DFT results

formula	symmetry	case	method	remark	result	experiment
ThSi	P63/mmc	+1.5% uniaxial strain along [0001]	DFT (PBEsol)	-	density of states within about 0.2 eV of the Fermi level 0.384 states/eV per atom; mean Fermi velocity 2.656 10⁵ m/s; energy relative to the unstrained cell 3.789 meV/atom; uniaxial stress, positive in tension 2.484 GPa	-
TiMoN$_2$	P$\bar{3}$m1	-	TPSS	doubtful: the k-mesh, or the interpolation on it, may be too coarse	density of states within about 0.2 eV of the Fermi level 0.275 states/eV per atom	-
Sr2ZrNbO6	P4/mmm	started as P4/mmm	AM05	-	density of states within about 0.2 eV of the Fermi level 0.209 states/eV per atom	-
MoReSe$_3$S	-	atomically thin sheet, uniaxial strain of +2.4% parallel to the shortest primitive vector, no Poisson relaxation	DFT-LDA	-	density of states within about 0.2 eV of the Fermi level 0.561 states/eV per atom	-
Hf$_2$CS$_2$	I4/mmm	-	PBE+D3(BJ)	doubtful	density of states within about 0.2 eV of the Fermi level 0.076 states/eV per atom	-
MnHgSSe	P3m1	at 0.5 GPa	DFT (PBE)	doubtful	density of states within about 0.2 eV of the Fermi level 0.044 states/eV per atom; spin polarisation near the Fermi level 42.47 %	-
Ti$_2$Ru$_4$IrAl$_3$	P4mm	-	LAK	doubtful: the k-mesh, or the interpolation on it, may be too coarse	density of states within about 0.2 eV of the Fermi level 0.439 states/eV per atom	-
NaCl-type scandium monosulfide	-	+1.5% (110) biaxial strain	BLYP	-	density of states within about 0.2 eV of the Fermi level 0.620 states/eV per atom; mean Fermi velocity 6.278 10⁵ m/s; energy relative to the unstrained cell 4.231 meV/atom; mean in-plane stress, positive in tension 2.303 GPa	-
C15 ZrMo$_2$	-	uniaxial [110] strain of -1.6%	DFT-LDA	-	density of states within about 0.2 eV of the Fermi level 0.560 states/eV per atom	-
Fe2BiTiO6	No. 146	-	WC	-	density of states within about 0.2 eV of the Fermi level 0.765 states/eV per atom; spin polarisation near the Fermi level 19.58 %; largest spin moment on one atom 3.336 μB	-
siderite (iron carbonate)	R$\bar{3}$c	+1.6% (0001) biaxial strain, out-of-plane dimension fixed	DFT (PBEsol)	-	density of states within about 0.2 eV of the Fermi level 0.939 states/eV per atom; spin polarisation near the Fermi level -100 %; largest spin moment on one atom 3.418 μB; energy relative to the unstrained cell 4.771 meV/atom; mean in-plane stress, positive in tension 5.172 GPa	unstrained FeCO3 (calcite type, R-3c): ordered moment = 5 μB (for Fe, neutron diffraction)
ordered TaGe$_{0.5}$Sn$_{0.5}$	P$\bar{6}$m2	-	r2SCAN meta-GGA	-	density of states within about 0.2 eV of the Fermi level 0.823 states/eV per atom	-
ordered PtCoGe$_{0.5}$Si$_{1.5}$	Pm	-	DFT (PBEsol)	-	density of states within about 0.2 eV of the Fermi level 0.246 states/eV per atom	-
NbWSe$_4$	-	atomically thin sheet, biaxially strained in plane by +1%	r2SCAN meta-GGA	-	density of states within about 0.2 eV of the Fermi level 0.488 states/eV per atom	-
HfAu$_2$	I4/mmm	-	r2SCAN meta-GGA	-	density of states within about 0.2 eV of the Fermi level 0.473 states/eV per atom; mean Fermi velocity 3.308 10⁵ m/s	-
Au	Fm-3m	-	SCAN	-	density of states within about 0.2 eV of the Fermi level 0.274 states/eV per atom; mean Fermi velocity 13.91 10⁵ m/s	-
PtPdSn$_2$	P$\bar{3}$m1	-	PBEsol+SOC	-	density of states within about 0.2 eV of the Fermi level 0.442 states/eV per atom; mean Fermi velocity 8.290 10⁵ m/s	-
copper	-	uniaxial [111] strain of +0.8%	revTPSS	-	density of states within about 0.2 eV of the Fermi level 0.295 states/eV per atom; mean Fermi velocity 11.02 10⁵ m/s; energy relative to the unstrained cell 0.363 meV/atom; uniaxial stress, positive in tension 1.723 GPa	-
ScVAs$_3$I$_3$	Pm	-2.4% (001) biaxial strain	DFT-LDA	-	density of states within about 0.2 eV of the Fermi level 0.526 states/eV per atom; spin polarisation near the Fermi level 67.64 %; largest spin moment on one atom 2.373 μB	-
PdNiSi$_2$	P2$_1$/m	+2% (001) biaxial strain	r2SCAN meta-GGA	-	density of states within about 0.2 eV of the Fermi level 0.288 states/eV per atom	-
AgCrTe$_2$	P$\bar{3}$m1	-	vdW-DF-cx	-	density of states within about 0.2 eV of the Fermi level 0.290 states/eV per atom; mean Fermi velocity 4.107 10⁵ m/s; spin polarisation near the Fermi level 62.43 %; largest spin moment on one atom 3.129 μB	-
AlSi2O6	C222	-3% biaxial strain in the (001) plane	DFT (PBE)	-	density of states within about 0.2 eV of the Fermi level 0.670 states/eV per atom	-
Sc$_2$InC MAX phase	-	-	DFT (PBEsol)	-	density of states within about 0.2 eV of the Fermi level 0.538 states/eV per atom	-
TaWCN	Cm	same cell size and shape as TaNbCN	DFT (PBE)	-	density of states within about 0.2 eV of the Fermi level 0.103 states/eV per atom	-
Ge2InGaTe5	P3m1	-	DFT-LDA	-	density of states within about 0.2 eV of the Fermi level 0.336 states/eV per atom	-
MgCu2-type BaPt$_2$	-	-	DFT (PBEsol)	-	density of states within about 0.2 eV of the Fermi level 0.545 states/eV per atom; shear modulus (Hill average) 49.39 GPa; Young's modulus (Hill average) 130.9 GPa; elastic constant C11 181.0 GPa; elastic constant C12 96.93 GPa; elastic constant C44 55.01 GPa	-
NbMoAs$_4$	Cm	under uniaxial strain of +2.4% in the [010] direction, other dimensions fixed	SCAN	-	density of states within about 0.2 eV of the Fermi level 0.472 states/eV per atom	-
MoN	P63/mmc	-1.6% biaxial strain in the (0001) plane	optB88-vdW	-	density of states within about 0.2 eV of the Fermi level 0.372 states/eV per atom	-
1T-palladium ditelluride	-	-3% (0001) biaxial strain, out-of-plane dimension fixed	r2SCAN meta-GGA	-	density of states within about 0.2 eV of the Fermi level 0.468 states/eV per atom; energy relative to the unstrained cell 24.70 meV/atom; mean in-plane stress, positive in tension -5.541 GPa	-
PdAuSn8	C222	+1.5% biaxial strain in the (001) plane, other dimensions held	DFT (PBEsol)	doubtful	density of states within about 0.2 eV of the Fermi level 0.430 states/eV per atom; energy relative to the unstrained cell 4.661 meV/atom	-
Sr$_2$MoCrO$_6$	P4/mmm	+1% (001) biaxial strain	DFT-LDA	not the ground state	density of states within about 0.2 eV of the Fermi level 0.397 states/eV per atom; spin polarisation near the Fermi level 31.75 %; largest spin moment on one atom 2.071 μB; mean in-plane stress, positive in tension 3.798 GPa	-
ordered W$_{0.5}$Mo$_{0.5}$N	Pnnm	-	DFT (PBE)	-	density of states within about 0.2 eV of the Fermi level 0.442 states/eV per atom	-